Calculated properties

formula	symmetry	functional	remark	energy of mixing from WS3 and MoS3 in the P4/ncc structure [meV/atom]
Mo3WS12	P4	DFT (LDA)	doubtful: it includes the strain energy of another functional's geometry	-0.150